{"formula": "B1 InN", "xc": "PW91", "Hill shear modulus [GPa]": 94.80, "Hill-averaged Young's modulus [GPa]": 237.5, "stiffness matrix element C11 [GPa]": 249.9, "stiffness matrix element C12 [GPa]": 115.3, "stiffness matrix element C44 [GPa]": 119.2}